With rVV10, we obtain for substitutional Cl on the Se site (site 4 of 6) in ordered In0.5Ga0.5S0.25Se0.75 (P3m1) (4.17% Cl) a unit-cell edge length a of 3.933 Å, a c lattice constant of 32.70 Å, a ⟨dNN⟩ (dopant site, 3-fold coordination) of 2.721 Å and a ΔV_atom/V_atom of -0.078 %.